Simulation summary

When La3AuSiS7 (space group P63) is calculated with r2SCAN, the mean Bader basin volume V_Bader of La is 20.9 Å³, the mean Bader basin volume V_Bader of Au is 19.9 Å³, the mean Bader basin volume V_Bader of Si is 5.5 Å³ and the mean Bader basin volume V_Bader of S is 27.1 Å³.
When Cu2Cd Laves phase (space group P63/mmc) is calculated with r2SCAN, the mean Bader basin volume V_Bader of Cu is 13.0 Å³ and the mean Bader basin volume V_Bader of Cd is 16.9 Å³.
When Cs2SrU3Se8 (space group R3m) is calculated with r2SCAN+rVV10, the mean Bader basin volume V_Bader of Cs is 40.3 Å³, the mean Bader basin volume V_Bader of Sr is 19.2 Å³, the mean Bader basin volume V_Bader of U is 21.2 Å³ and the mean Bader basin volume V_Bader of Se is 39.9 Å³.
We ran r2SCAN on Ta2CoRh5 (space group Pbam) and found that its mean Bader basin volume V_Bader of Ta is 12.3 Å³, its mean Bader basin volume V_Bader of Co is 11.3 Å³ and its mean Bader basin volume V_Bader of Rh is 15.5 Å³.
We ran r2SCAN on LiAgC2 (space group P-6m2) and found that its mean Bader basin volume V_Bader of Li is 3.6 Å³, its mean Bader basin volume V_Bader of Ag is 27.2 Å³ and its mean Bader basin volume V_Bader of C is 17.4 Å³.
When Sc4BiPSe2 (space group P2/m) is calculated with r2SCAN, the mean Bader basin volume V_Bader of Sc is 11.6 Å³, the mean Bader basin volume V_Bader of Bi is 36.1 Å³, the mean Bader basin volume V_Bader of P is 29.5 Å³ and the mean Bader basin volume V_Bader of Se is 30.7 Å³.
We ran r2SCAN+rVV10 on C2H2F5N3S (space group P21/c) and found that its mean Bader basin volume V_Bader of C is 9.4 Å³, its mean Bader basin volume V_Bader of H is 4.0 Å³, its mean Bader basin volume V_Bader of N is 12.9 Å³, its mean Bader basin volume V_Bader of S is 3.9 Å³ and its mean Bader basin volume V_Bader of F is 13.9 Å³.
We ran r2SCAN on TaV4B6 (space group Cmmm) and found that its mean Bader basin volume V_Bader of Ta is 10.7 Å³, its mean Bader basin volume V_Bader of V is 9.0 Å³ and its mean Bader basin volume V_Bader of B is 8.8 Å³.
When Pd3Cu2Au3 (space group Immm) is calculated with r2SCAN, the mean Bader basin volume V_Bader of Pd is 15.3 Å³, the mean Bader basin volume V_Bader of Cu is 10.8 Å³ and the mean Bader basin volume V_Bader of Au is 17.5 Å³.
We ran r2SCAN on TmAg2In (space group Fm-3m) and found that its mean Bader basin volume V_Bader of Tm is 15.6 Å³, its mean Bader basin volume V_Bader of Ag is 22.0 Å³ and its mean Bader basin volume V_Bader of In is 21.8 Å³.
We ran r2SCAN on Er3Ga5O12 (space group Ia-3d) and found that its mean Bader basin volume V_Bader of Er is 12.2 Å³, its mean Bader basin volume V_Bader of Ga is 8.0 Å³ and its mean Bader basin volume V_Bader of O is 12.6 Å³.
When Y3Ni4Ge4 (space group Immm) is calculated with r2SCAN, the mean Bader basin volume V_Bader of Y is 14.5 Å³, the mean Bader basin volume V_Bader of Ni is 14.6 Å³ and the mean Bader basin volume V_Bader of Ge is 20.4 Å³.